Calculated properties

Compound & Symmetry & System & Functional & Remark & Result \\
\hline
trigonal SnSi2Ge3 & P3m1, trigonal & neutral tin monovacancy (V_{Sn}), 24-atom simulation cell & WC & - & density of electronic states g(E) within roughly 0.4 eV on either side of the Fermi level 0.241 states/eV per atom \\
rhombohedral W3Mo4 & R3m, rhombohedral & tantalum incorporated on the tungsten sublattice (Ta_{W}) (next to 4 Mo and 4 W), 1 of 12 replaced & TPSS & - & density of electronic states g(E) within roughly 0.4 eV on either side of the Fermi level 0.528 states/eV per atom \\
RbLi2CaSe4 & Cm & - & DFT (PBE) & doubtful & density of electronic states g(E) within roughly 0.4 eV on either side of the Fermi level 0.206 states/eV per atom \\
Hf2CN & P4/mmm & - & DFT (PBE) & - & density of electronic states g(E) within roughly 0.4 eV on either side of the Fermi level 0.226 states/eV per atom; VRH shear modulus G 188.8 GPa; Young's modulus (Voigt–Reuss–Hill average) 452.8 GPa; excess enthalpy over a mechanical mixture of Fm-3m HfN and Fm-3m HfC -66.97 meV/atom; νH 0.199; vL (polycrystal) 6.201 km/s \\
tetragonal YPtZn & I4mm, tetragonal & copper incorporated on the zinc sublattice (Cu_{Zn}), Cu doping level: 20% & DFT (PBEsol) & - & density of electronic states g(E) within roughly 0.4 eV on either side of the Fermi level 0.388 states/eV per atom \\
orthorhombic ordered W0.5Mo0.5Pt & Pmm2, orthorhombic & - & rSCAN & - & density of electronic states g(E) within roughly 0.4 eV on either side of the Fermi level 0.597 states/eV per atom; VRH shear modulus G 153.2 GPa; Young's modulus (Voigt–Reuss–Hill average) 394.9 GPa; νH 0.288 \\
tetragonal W7Ta & P-4m2, tetragonal & - & DFT (PBEsol) & - & density of electronic states g(E) within roughly 0.4 eV on either side of the Fermi level 0.472 states/eV per atom \\
tetragonal YB2C2 & P4/mbm, tetragonal & - & DFT (PBE) & - & density of electronic states g(E) within roughly 0.4 eV on either side of the Fermi level 0.175 states/eV per atom \\